* CoSi2Y (space group Immm, #71): DFT (r2SCAN) density 5.27 g/cm³, energy above competing phases 74 meV/atom, cohesive energy 5.22 eV/atom, states at Fermi level 0.33 per eV per atom
* V4ZnSi3 (space group R3): DFT (r2SCAN) density 5.48 g/cm³, energy above competing phases 268 meV/atom, cohesive energy 4.52 eV/atom, states at Fermi level 0.62 per eV per atom
* AsCMn3 (space group P-4m2, #115): DFT (r2SCAN) density 6.19 g/cm³, energy above competing phases 122 meV/atom, cohesive energy 4.16 eV/atom, states at Fermi level 0.49 per eV per atom
* Er2S5Ti (space group Pnma, #62): r²SCAN+rVV10 density 6.03 g/cm³, energy above competing phases 21 meV/atom
* BiGaO2 (space group P-1, #2): r²SCAN+rVV10 density 8.10 g/cm³, energy above competing phases 93 meV/atom, cohesive energy 4.36 eV/atom, states at Fermi level 0.06 per eV per atom
* BiOS (space group Cmce, #64): r²SCAN+rVV10 density 7.71 g/cm³, energy above competing phases 76 meV/atom, cohesive energy 3.75 eV/atom
* MgRu5 (space group P312, #149): DFT (r2SCAN) density 9.85 g/cm³, energy above competing phases 71 meV/atom, cohesive energy 5.50 eV/atom, states at Fermi level 0.75 per eV per atom
* IrRuSe6Ta (space group P-1, #2): r²SCAN+rVV10 density 8.09 g/cm³, energy above competing phases 80 meV/atom, cohesive energy 4.92 eV/atom
* HfMo2O5 (space group Cc, #9): DFT (r2SCAN) density 8.14 g/cm³, energy above competing phases 102 meV/atom, cohesive energy 6.49 eV/atom, states at Fermi level 0.14 per eV per atom
* TaBF8 (space group P21): r²SCAN+rVV10 density 4.46 g/cm³, energy above competing phases 1 meV/atom, cohesive energy 5.47 eV/atom
* PtTaTe3 (space group P3, #143): r²SCAN+rVV10 density 9.70 g/cm³, energy above competing phases 91 meV/atom, cohesive energy 4.77 eV/atom, states at Fermi level 0.50 per eV per atom
* CaPb3Se4 (space group Pm-3m, #221): r²SCAN+rVV10 density 7.18 g/cm³, energy above competing phases 11 meV/atom, cohesive energy 3.87 eV/atom
* CoMgS2 (space group Pmn2_1, #31): r²SCAN+rVV10 density 3.49 g/cm³, energy above competing phases 14 meV/atom, cohesive energy 4.32 eV/atom
* AgF6FeRb (space group Pnma, #62): r²SCAN+U density 4.15 g/cm³, energy above competing phases 26 meV/atom
* β-Mn-type CMo3Re2: DFT (r2SCAN) density 13.59 g/cm³, energy above competing phases 82 meV/atom, cohesive energy 6.59 eV/atom, states at Fermi level 0.80 per eV per atom
* Te3ZnZr (space group C2/m, #12): r²SCAN+rVV10 density 5.88 g/cm³, energy above competing phases 132 meV/atom, cohesive energy 3.75 eV/atom